compound	space group	functional	remark	B/G ratio	longitudinal sound velocity v$_L$ [km/s]	shear wave velocity [km/s]	average sound velocity [km/s]	θ$_D$ [K]	amorphous limit of the lattice thermal conductivity [W m-1 K-1]
Hf2FeGe	P21/m	r2SCAN	metallic, and in good metals electrons carry most of the heat	2.19	4.39	2.34	2.61	300	0.75
BaPdIrO$_6$	P312	r2SCAN	-	2.74	4.73	2.34	2.63	317	0.86